Formula  Space group  Case  Method  Remark  Result
zirconium trialuminide  I4/mmm  aluminum-on-zirconium-site plus zirconium monovacancy pair, D023 structure  RPBE  not checked against measurements  binding energy (positive if they attract) (Zr vacancy and Al on Zr's site) 0.09 eV
the reaction CH3F* → CH3* + F* on Al/Ir-terminated IrAl(110)  -  -  harmonic transition-state theory on RPBE//rev-vdW-DF2  -  log10 of the forward rate constant in s⁻¹ (200 °C) 3.5; log10 of the forward rate constant in s⁻¹ (300 °C) 5.2; log10 of the forward rate constant in s⁻¹ (400 °C) 6.4; log10 of the backward rate constant in s⁻¹ (300 °C, per site at unit coverages) -3.6; log10 of the reaction probability per collision from the gas (300 °C) -10.9
amorphous In-Ga-Zn oxide (In:Ga:Zn = 3:1:1)  -  O atom (bonded to 2 In, 1 Ga and 1 Zn; 2.64 Å from the defect) at an O vacancy holding two H (charge +2; as one H on metal and a hydroxyl; the missing O was bonded to 3 In and 1 Ga; nearest metals Ga at 1.7 Å, In at 2.3 Å, In at 2.6 Å, In at 2.9 Å and In at 3.3 Å)  r²SCAN  not checked against measurements; a learned potential made the glass; without the cell's charged background, about 0.2 eV higher per unit of positive charge; with the core hole its sign may differ  initial-state O 1s binding-energy shift (relative to its element's mean in the defect-free film) 0.24 eV; initial-state O 1s binding-energy shift (relative to the same atom without the defect) 0.07 eV
the reaction CNH2* → NH2* + C* on Co/Si-terminated CoSi(100)  -  -  optB88-vdW//rev-vdW-DF2  the same calculation in rev-vdW-DF2 missed its lab check  activation barrier from the adsorbed reactant 1.33 eV
Si0.5Ge0.5(100)-(2×1), with one Cl on each dimer atom, after replacing 6.5 Cl per nm² by F  -  reaction Cl(surface) + 1/2 F2(g) → F(surface) + 1/2 Cl2(g), 1.23 nm² cell  HSE06//r2SCAN+rVV10  r2SCAN+rVV10 missed its lab check on metals; a rebuilt layer, which a real surface needn't reach; one random arrangement of the alloy  mean reaction energy (from zero up to this coverage) -2.03 eV
SiH3 adsorbed on hydroxylated α-cristobalite SiO2(101) with 4.9 single Si–OH groups per nm²  -  coverage 0.61 per nm², intact  r2SCAN+rVV10  -  shortest nonbonded distance from adsorbate Si to surface O 3.48 Å; largest change in Si-H bond length on adsorption 0.002 Å
Si–N bond cleavage in the silicon oxynitride cluster model Si(OSiH3)3-NHSiH3 by H3PO4 in aqueous solution  -  3 further explicit waters, etchant at 1 mol/L, associative path  ωB97M-V/SMD//B3LYP-D4  this method missed its lab check; ωB97M-V's Si-N barriers are far below those from measured etch rates  Gibbs energy barrier at 25 °C (largest rise from the reactants or any minimum reached first) 56.5 kJ/mol; log10 of the Eyring rate per bond in s⁻¹ (25 °C, 1 mol/L of etchant) 2.9; log10 of the second-order Eyring rate constant per bond in L mol⁻¹ s⁻¹ (25 °C, dilute limit) 2.9
gaseous MoCp(NH2)⁺  -  quartet, cation of: amido(cyclopentadienyl)molybdenum  r2SCAN-D4//ωB97X-D3(BJ)  the doublet is spin-contaminated, so the true gap may differ much  electronic energy of the doublet relative to the quartet 0.46 eV
neutral O atom interacting with a neutral Ge atom in vacuum  -  lowest electronic state found, spin-unrestricted  scalar-relativistic r2SCAN  -  net number of unpaired spins (0.45 Å apart) 0.00; net number of unpaired spins (0.5 Å apart) 2; net number of unpaired spins (0.6 Å apart) 2; net number of unpaired spins (0.7 Å apart) 2; net number of unpaired spins (0.8 Å apart) 0.00; net number of unpaired spins (0.9 Å apart) 0.00
vacancy–substitutional complex V_Se–Nb_Mo in a freestanding 2H-MoSe2 sheet  -  -  r2SCAN+rVV10 + SOC  such values missed their lab check  transition level above valence band (0/-1) 0.39 eV; transition level below conduction band (0/-1) 1.07 eV; transition level relative to the vacuum level (0/-1) -5.09 eV; transition level above valence band (-1/-2) 2.10 eV; transition level below conduction band (-1/-2) -0.64 eV; transition level relative to the vacuum level (-1/-2) -3.38 eV
neutral W atom interacting with a neutral Tl atom in vacuum  -  lowest electronic state found, relative to the separate atoms  scalar-relativistic PBE0  not checked against measurements  interaction energy (0.45 Å apart) 7876.4 eV; interaction energy (0.5 Å apart) 5489.6 eV; interaction energy (0.6 Å apart) 2819.4 eV; interaction energy (0.7 Å apart) 1565.5 eV; interaction energy (0.8 Å apart) 908.7 eV; interaction energy (0.9 Å apart) 546.2 eV
the aqueous cleavage of the Si-N bond of Si(NH2)F2-NHSiH3 (a cluster model of silicon nitride) by water (helped by H3PO4)  -  3 further explicit waters, etchant at 1 mol/L, associative path  PBE0-D3(BJ)/SMD//B3LYP-D4  this method missed its lab check  Gibbs energy of the reactant complex relative to the separated reactants (25 °C) 22.0 kJ/mol; Gibbs energy of the first transition state relative to the separated reactants (Si-O forms, 25 °C) 43.0 kJ/mol; Gibbs energy of the first intermediate relative to the separated reactants (adduct, 25 °C) -17.8 kJ/mol; Gibbs energy of the second transition state relative to the separated reactants (Si-O forms, 25 °C) 8.3 kJ/mol; Gibbs energy of the second intermediate relative to the separated reactants (adduct, 25 °C) -10.5 kJ/mol; Gibbs energy of the third transition state relative to the separated reactants (2 H transfers, 25 °C) -3.2 kJ/mol
initially bare Ru(0001), after adsorbing 4.0 O per nm²  -  removal of one surface atom as Ru(g), 0.76 nm² cell  r2SCAN+rVV10  not checked against measurements; an upper bound  removal energy (at the easiest site found, with any ligands taken from the surface) 8.79 eV
reaction Ir(C2H4)(Cp)* → Ir(C2H4)* + (Cp)* on Ir(211)  -  -  RPBE//rev-vdW-DF2  this method puts whole depositions too far uphill  reaction energy (each species adsorbed separately) -1.29 eV
perovskite BaZrO3:Ca (4 Ca_Ba per 8 f.u.)  -  one quasi-random cell, stress-free, space group Pm, pseudocubic axes a ≤ b ≤ c, single domain at 0 K and fixed strain  PBEsol  not checked against measurements; the perovskite cell's tilts and polarity may come from its cation order; the cell is polar, so this may be a frozen ferroelectric's response  permittivity between fields of ±1 MV/cm (along b) 57.7; polarization induced by 1 MV/cm (along b, in the stiffer sense) 4.96 μC/cm²; energy density stored at 1 MV/cm (along b, in the stiffer sense) 2.53 J/cm³; polarization induced by 1 MV/cm (along b, in the softer sense) 5.08 μC/cm²; energy density stored at 1 MV/cm (along b, in the softer sense) 2.62 J/cm³
HfO2(001) (monoclinic, hydroxylated, bridging OH at 7.6 nm⁻²)  -  Hf atom (in C6H18HfN3; bonded to 3 N, and to 3 O of the surface) of the adsorbed product of the step O-H* + Hf(NMe2)4 → O-Hf(NMe2)3* + HNMe2, coverage 0.95 per nm²  r2SCAN ΔSCF on r2SCAN+rVV10 geometries  its lab check passed, but had no case like this; the product may have lower forms; less sure for a transition metal in a compound  core-level Hf 4f7/2 binding-energy shift (relative to the substrate's own line) -0.81 eV; initial-state part of the Hf 4f7/2 shift (relative to the substrate's own line) -0.87 eV; final-state (screening) part of the Hf 4f7/2 shift (relative to the substrate's own line) 0.06 eV
rutile polymorph of TiO2  -  (100) film at +3% biaxial strain, space group Pnn2  PBEsol  not checked against measurements  lowest zone-center optical phonon (24-atom cell, no LO-TO splitting) 64 cm-1; highest zone-center optical phonon (24-atom cell, no LO-TO splitting) 794 cm-1
polar Pca2₁ phase of Hf0.5Zr0.5O2 with 6.25 cat.% Sc and compensating vacancies on 1.56% of O sites  -  (111) film at +2% biaxial strain, one quasi-random Hf15Zr15Sc2O63 cell, uniform polarization reversal with oxygen crossing the cation planes, through Pbcm  HSE06 on r2SCAN+rVV10 geometries  not checked against measurements  switching barrier 186.1 meV per formula unit
gaseous GaCl(NEtMe)⁻  -  singlet, anion of: chloro(ethylmethylamido)gallium  ωB97X-D3(BJ)  -  Hirshfeld charge on the Ga atom -0.07 e; Hirshfeld charge on the Cl atom -0.46 e; Hirshfeld charge on the ethylmethylamido ligand -0.46 e
amorphous InGaZnO4 of low density (4.75 g/cm³)  -  O atom (bonded to 1 In, 1 Ga and 1 Zn at 1.85 to 2.04 Å), defect-free, quenched sample 6  r2SCAN with semicore states  such values missed their lab check; a learned potential made the glass  quadrupole coupling C_Q of ¹⁷O 5.31 MHz
3C-SiC  F-43m  Ag on C's site, charge +3  r²SCAN  -  displacement of Ag from the lattice site 0.01 Å
gas-phase formation of Ni(CH3)Cl and Al(CH3)2Cl from NiCl2 and Al(CH3)3 via ligand exchange  -  -  ωB97X-D3(BJ)  -  Ni-C distance (new bond in the first product) 1.92 Å; Ni-C Mayer bond order (new bond in the first product) 1.07; Hirshfeld charge on the Ni in the first product 0.45 e; Al-Cl distance (new bond in the second product) 2.11 Å; Al-Cl Mayer bond order (new bond in the second product) 1.14; Hirshfeld charge on the Al in the second product 0.58 e
a free-standing (001) film of 6 cation layers cut from tetragonal (P42/nmc) Hf0.5Zr0.5O2  -  indexed on a 3.6 × 3.6 × 5.2 Å cell, Hf and Zr in alternate planes, with 1 H2O taken up on each face per 26 Å² cell  one-shot HSE06 on r2SCAN+rVV10 orbitals and geometries  not checked against measurements; the film left that phase as it relaxed, and what it became depends on the search  excess energy per surface area (mean of both faces, relative to the crystal and free H2O at 0 K) 0.170 J/m²; energy relative to the bulk monoclinic (P21/c) phase and free H2O at 0 K 171.0 meV per cation
one Au atom on free-standing graphene with a single C vacancy whose 3 rim atoms are replaced by N  -  -  rev-vdW-DF2 on r2SCAN+rVV10 geometries  not checked against measurements  barrier to pass through the sheet from where it lands 3.40 eV